Calculated properties

Formula  Space group  Functional  Electron effective mass at 9° from the c axis [m0]  CB effective mass me* at 9° from the a* direction [m0]  Electron mass parallel to the b-axis [m0]
K2WF7  #15  r2SCAN+U  13  17  44